Calculated properties

Sr3LaAgMn2O9 (space group P321)
functional: DFT-r2SCAN
volume per atom: 13.2 Å3/atom